| Compound | Symmetry | Case | Method | Remark | Result |
|---|---|---|---|---|---|
| an isolated pair of neutral Ne and Hg atoms | - | lowest electronic state found, head-on collision, by centre-of-mass energy | scalar-relativistic MP2 | not checked against measurements | turning-point distance for a collision energy of 1000 eV 0.534 Å; turning-point distance for a collision energy of 3000 eV 0.364 Å |
| NbP | I41md | free-standing 1.21 nm diameter [100] nanowire, 24 atoms per repeat, as Nb12P12, 300 K, current along the wire | RPBE on rescaled r2SCAN geometries | not checked against measurements | ballistic conductance G<sub>b</sub> with E<sub>F</sub> shifted by -0.2 eV 4.64 G₀; ballistic conductance G<sub>b</sub> with E<sub>F</sub> shifted by -0.1 eV 5.27 G₀; ballistic conductance G<sub>b</sub> with E<sub>F</sub> shifted by +0.1 eV 6.72 G₀; ballistic conductance G<sub>b</sub> with E<sub>F</sub> shifted by +0.2 eV 6.72 G₀ |
| SiC | P63mc | P on Si's site at the triple Shockley stacking fault (5,3) on (0001), 4H polytype, Zhdanov numbers counted towards the Si face, charge +1, relative to its cubic site in the bulk on the polar fault's lower-energy side | HSE06 on r2SCAN geometries (VASP) | not checked against measurements; uncertain by about 0.01 eV from the potential step across the fault | segregation energy E<sub>seg</sub> (negative if favorable) in locally cubic stacking, 0.9 Å from the fault center on the anion-face side 0.165 eV; E<sub>site</sub> at d = 1.6 Å from the fault center (cation-face side, hexagonal layer) 0.240 eV; segregation energy E<sub>seg</sub> (negative if favorable) in locally cubic stacking, 3.5 Å from the fault center on the anion-face side 0.097 eV |
| substitutional defect Ga_In in an unsupported InSe sheet one monolayer thick | - | - | r2SCAN+rVV10 | not checked against measurements | charge-neutral formation energy, solid Ga and solid In references 0.03 eV |
| strontium interstitial in methylated silica glass (SiCOH) with two methyls per three silicon atoms | - | q = 0, average of the lowest-energy sites of the cells | HSE06 on r2SCAN geometries | not checked against measurements; the glass is a bond-switching model | solution energy with a gas-phase Sr atom as reference -1.31 eV |
| gaseous SiI(NMe2)3⁺ | - | doublet, cation of: tris(dimethylamino)iodosilane | ωB97X-D3(BJ) | - | lowest spin population on any dimethylamino ligand from Hirshfeld analysis 0.00; highest sum of Hirshfeld atomic spin populations over one dimethylamido ligand 0.49 |
| bare Ir(111) | - | Ru atom (bonded to 6 C, and to 3 Ir of the surface) of intact adsorbed RuCp2, coverage 0.98 per nm² | PBEsol ΔSCF on r2SCAN+rVV10 geometries | its lab check passed, but had no case like this; partly dissociated, with a bond stretched by over 18%; its calibration, in a metal, may not carry over; at best metastable, as a reacted form is lower; less sure for a transition metal in a compound | Ru 3d5/2 core-electron binding energy (CEBE) from E<sub>F</sub> on a scale anchored to one measured line 279.74 eV |
| TaN | P-6m2 | WC-type structure, under a constant hydrostatic pressure of 4 GPa | DFT (r2SCAN) | - | unit cell dimension a 2.925 Å; cell parameter along the c axis 2.876 Å |
| β-Si3N4 | P63/m | Ge on N's site, charge +1, on the N site with 3 Si at 1.73 Å, atom: Si with 3 N at 1.70 to 1.72 Å and 1 Ge at 2.19 Å, 2.2 Å from the defect | DFT (r2SCAN) | - | QTAIM atomic charge of Si in the ground state 2.89 e; Bader charge difference Δq of Si (defective minus pristine crystal) -0.22 e |
| Pt(CH<sub>3</sub>)<sub>2</sub>* → Pt(CH<sub>2</sub>)(CH<sub>3</sub>)* + H* on Pt(111) | - | - | harmonic transition-state theory on RPBE//rev-vdW-DF2 | a stray imaginary mode, so a lower structure may lie near | log₁₀ of the forward rate constant k<sub>f</sub> (s⁻¹) at 200 °C 5.4; log₁₀ of the forward rate constant k<sub>f</sub> (s⁻¹) at 300 °C 6.6; log₁₀ of the forward rate constant k<sub>f</sub> (s⁻¹) at 400 °C 7.5; log10 of the reverse rate constant in s⁻¹ at 300 °C, per site at unit coverages 5.9 |
| reaction RuO(dmpd)* → Ru(dmpd)* + O* on Ru(10-15) | - | dmpd: 2,4-dimethylpentadienyl | rev-vdW-DF2 | this method puts whole depositions too far uphill | reaction energy with each species adsorbed separately -0.59 eV |
| gas-phase reaction InMe2(StBu) → InMe2(SH) + Me2C=CH2 | - | - | PBE0-D3(BJ) | - | size of the imaginary frequency along the reaction coordinate at the transition state 674 1/cm; length of the C-H bond being cleaved at the first-order saddle point 1.211 Å; length of the S-C bond being cleaved at the first-order saddle point 2.825 Å; d(S-H) of the forming bond in the transition state 1.879 Å |
| CHF<sub>3</sub>* on Rh(111) | - | - | rev-vdW-DF2 | - | longest intra-adsorbate F-C bond length 1.35 Å; internal C-H bond length of the adsorbate 1.10 Å |
| formerly bare TiN(100) after exchanging 5.6 N per nm² for F at 3 F per N | - | reaction N(surface) + 3 HF(g) → 3 F(surface) + NH3(g), in-plane supercell area: 0.71 nm2 | RPBE//r2SCAN+rVV10 | not checked against measurements; a rebuilt layer, which a real surface needn't reach | mean ΔE<sub>rxn</sub> from zero up to this coverage -2.85 eV; average reaction energy from 2.8 per nm² to this coverage -3.18 eV |
| BaPtIn2 | Cmcm | r2SCAN structure, axes a < c < b | HSE06 + Boltzmann transport with a constant mean free path | the same calculation in r2SCAN missed its lab check; the mean Hall coefficient's sign depends on the scattering that is assumed | weak-field ordinary Hall coefficient at 295 K with the magnetic field along the a axis -5.29 ×10⁻¹⁰ m³/C; ordinary low-field Hall coefficient R<sub>H</sub> for B ∥ b at 295 K (negative for electrons) 2.17 ×10⁻¹⁰ m³/C; ordinary part of the weak-field Hall coefficient at 295 K for H//c (R<sub>H</sub> < 0 if electron-like) 0.821 ×10⁻¹⁰ m³/C; 295 K ordinary Hall coeff. (low field, avg. over directions, − for electrons, + for holes) -0.766 ×10⁻¹⁰ m³/C |
| reaction SiF<sub>2</sub>(OH)(CH<sub>3</sub>) + HF → CH<sub>4</sub> + SiF<sub>3</sub>(OH) in aqueous solution | - | 1 molar in pure water, molecules treated as undissociated, explicit solvent omitted | ωB97M-V/SMD//B3LYP-D4 | checked against only a few measurements; the continuum hydrates HF too weakly | ΔG<sub>rxn</sub> at 25 °C -107.9 kJ mol⁻¹; electronic energy change of the reaction -106.5 kJ mol⁻¹ |
| HfCl<sub>4</sub> on α-quartz SiO<sub>2</sub>(0001) with 9.7 F per nm² | - | molecular adsorbate, areal density 0.70 nm⁻² | r2SCAN+rVV10 | not checked against measurements | adsorption energy (negative if bound) -0.47 eV |
| gas-phase dissociation Ga(NEt2)⁺ → Ga + NEt2⁺ (rearranged) | - | - | ωB97M-V//ωB97X-D3(BJ) | not checked against measurements | energy of dissociation at 0 K 0.94 eV |
| reaction Mo(N(CH3)2)4* → Mo(N(CH3)2)3* + N(CH3)2* on Mo(110) precovered with 9.1 NH per nm² | - | periodic surface cell of 1.75 square nanometres | harmonic transition-state theory on optB88-vdW//rev-vdW-DF2 | the same calculation in rev-vdW-DF2 missed its lab check on clean surfaces' barriers; the layer rearranges into a higher form than its reference, and a lower one may exist; the barrier may be too high, as the path starts above the reactants' lowest state; may be too fast, as any rise to the separated fragments isn't counted | log₁₀ of the forward rate constant k<sub>f</sub> (s⁻¹) at 200 °C 5.4; log₁₀ of the forward rate constant k<sub>f</sub> (s⁻¹) at 300 °C 6.6; log₁₀ of the forward rate constant k<sub>f</sub> (s⁻¹) at 400 °C 7.5 |
| aqueous cleavage of the Si-O bond of SiF-O at a corner of the cage Si4O6, whose other corners bear H (a cluster model of SiO2) by HF | - | 3 additional explicit H₂O, etchant at 1 mol L⁻¹, associative reaction path | ωB97M-V/C-PCM//B3LYP-D4 | this method missed its lab check | Gibbs free energy barrier at 25 °C (largest rise from the reactants or any preceding minimum) 43.0 kJ mol⁻¹; log10 of the Eyring rate constant per bond (s⁻¹) at 25 °C and 1 M etchant 5.3 |
| antipolar orthorhombic (Pbca) ZrO2 with Al on 6.25% of the cation sites and compensating vacancies on 1.56% of the O sites | - | stress-free, one quasi-random Zr30Al2O63 cell | DFT-LDA | not checked against measurements | pseudocubic lattice parameter, shortest axis 4.973 Å; middle pseudocubic lattice parameter 5.024 Å; maximum pseudocubic lattice parameter 5.180 Å |
| atomic O adsorbed on bare monoclinic HfO<sub>2</sub>(001) | - | coverage of 0.95 nm⁻² | r2SCAN+rVV10 | the surface is metastable, as it has a lower form | energy cost of deforming the surface to its adsorbed geometry 1.14 eV; adsorbate-surface interaction energy E<sub>int</sub> at the adsorbed geometry -4.14 eV; E<sub>ads</sub>,nl (nonlocal dispersion part of the adsorption energy) -0.12 eV; ΔE<sub>ZPE</sub> on adsorption 0.08 eV; highest-frequency harmonic mode of the adsorbate 871 1/cm |
| amorphous indium gallium zinc oxide with an atomic ratio of In:Ga:Zn = 4:2:3 | - | O atom (bonded to 2 In and 2 Ga; 3.36 Å from the defect) at interstitial H (charge +1; as a hydroxyl; nearest metals Zn at 2.3 Å, Zn at 2.4 Å, In at 2.7 Å, In at 2.8 Å and Ga at 2.9 Å) | HSE06 on r2SCAN geometries | such values missed their lab check; a learned potential made the glass; the structure isn't a minimum in HSE06; includes a lasting rearrangement of the glass | ¹⁷O quadrupolar coupling constant C_Q 3.29 MHz |
| gas-phase ion-pair formation e⁻ + PMe2Ph → PMe2⁺ + Ph⁻ + e⁻ | - | - | ωB97M-V//ωB97X-D3(BJ) | not checked against measurements | thermodynamic threshold energy at 0 K 10.26 eV |
| bare Cu(111) | - | HfCl4 adsorbed on a full inhibitor layer of 1-hexyne (bound by BuCCH → C6H9* + ½ H2; 6.1 per nm²), 1.48 nm² cell, gas at 10 Pa | transition-state theory on rev-vdW-DF2//r2SCAN+rVV10 | not checked against measurements; with estimated vibrations | log10 θ<sub>mol</sub>,eq (fractional, non-reactive) at 250 °C -10.7 |
| amorphous indium gallium zinc oxide with an atomic ratio of In:Ga:Zn = 2:1:2 | - | O atom (bonded to 3 In and 1 Zn; 3.10 Å from the defect) at an O vacancy (charge +2; the missing O was bonded to 2 Ga and 1 Zn; nearest metals Zn at 2.1 Å, Ga at 2.3 Å, Ga at 2.8 Å, Zn at 3.1 Å and In at 3.1 Å) | HSE06 on r2SCAN geometries | such values missed their lab check; a learned potential made the glass | ¹⁷O quadrupolar coupling constant C_Q 3.24 MHz |
| amorphous gallium zinc oxide with an atomic Ga:Zn ratio of 5:1 | - | Ga atom (bonded to 4 O at 1.81 to 1.84 Å), pristine, quenched model 1 | DFT (r2SCAN) | such values missed their lab check; a learned potential made the glass | quadrupole interaction constant C_Q of the ⁷¹Ga nucleus -7.9 MHz; asymmetry η<sub>Q</sub> of the quadrupole coupling tensor 0.87 |
| gas-phase ion-pair formation e⁻ + tBuNH2 → NHtBu⁺ (rearranged) + H⁻ + e⁻ | - | parent molecule: tert-butylamine | ωB97M-V//ωB97X-D3(BJ) | not checked against measurements | thermodynamic threshold energy at 0 K 8.40 eV |
| pristine Cu(111) against hydroxylated m-ZrO<sub>2</sub>(-111) carrying 4.5 μ-OH per nm² | - | initial uptake of bis(cyclopentadienyl)dimethylhafnium with no inhibitor, gas-phase precursor at a pressure of 10 Pa | transition-state theory on optB88-vdW//r2SCAN+rVV10 (no better than guessing on published processes) | r2SCAN+rVV10 missed its lab check on sticking probabilities; first steps on ideal surfaces, not a film's selectivity; the limits are for a further step that takes 1 s or no time; this approach missed its lab check on selectivity; uptake on Cu(111) may be too high | lower limit of log10 of the uptake-rate ratio Cu(111)/ZrO<sub>2</sub> at 150 °C -11.8; lower limit of log10 of the uptake-rate ratio Cu(111)/ZrO<sub>2</sub> at 250 °C -10.7; lower limit of log10 of the uptake-rate ratio Cu(111)/ZrO<sub>2</sub> at 350 °C -9.2; maximum log10 ratio of uptake rates, Cu(111) over ZrO<sub>2</sub>, at 150 °C (upper bound) -6.1; maximum log10 ratio of uptake rates, Cu(111) over ZrO<sub>2</sub>, at 250 °C (upper bound) -5.8; maximum log10 ratio of uptake rates, Cu(111) over ZrO<sub>2</sub>, at 350 °C (upper bound) -5.1 |
| IGZO (InGaZnO<sub>4</sub>) | P2/m | Se<sub>O</sub>, q = +3, S = 1/2, roughly C1 symmetry, O position (first shell 1 Ga + 3 In, d<sub>avg</sub> = 2.15 Å), row-type Ga/Zn arrangement | hybrid DFT (HSE06) | this charge is never the stable one | total gallium spin population 0.02 electrons; total indium spin population 0.04 electrons; total oxygen spin population 0.48 electrons; total selenium spin population 0.46 electrons; total zinc spin population 0.00 electrons |
| amorphous gallium zinc oxide with an atomic Ga:Zn ratio of 1:2 | - | O atom (bonded to 1 Ga and 3 Zn; 2.91 Å from the defect) at interstitial H (charge +1; as a hydroxyl; nearest metals Zn at 2.5 Å, Zn at 2.5 Å, Zn at 2.7 Å, Zn at 2.9 Å and Zn at 3.2 Å) | DFT (r2SCAN) | such values missed their lab check; a learned potential made the glass; includes a lasting rearrangement of the glass | ¹⁷O quadrupolar coupling constant C_Q 1.95 MHz; asymmetry η<sub>Q</sub> of the quadrupole coupling tensor 0.47 |
| gas-phase reaction [MgH2]2 → 2 MgH2 | - | - | ωB97M(2)//PBE0-D3(BJ) | not checked against measurements | 298 K dissociation enthalpy 127.0 kJ mol⁻¹ |